Computed values

compound & space group & theory & remark & energy of formation [eV/atom] & measured \\
\hline
strontium orthosilicate (Sr$_2$SiO$_4$) & Fddd & DFT-LDA & doubtful: it includes the strain energy of another functional's geometry & -3.4 & Sr2SiO4 (phase not stated): formation enthalpy -2305 kJ/mol, or -3.413 eV/atom \\